interstitial H near the interface of nitrided SiO2 on 4H-SiC(11-20), 5.3 Å into the 4H-SiC from interface 2, bonded to 1 C + 1 Si at charge +1, bonded to 4 Si at charge -1
functional: TASK
remark: one site in one model; a metastable level in HSE06; its depth differs with its charge; the same calculation in HSE06 missed its lab check
ε(0/-1) − E<sub>VBM</sub>, 4H-SiC: 0.74 eV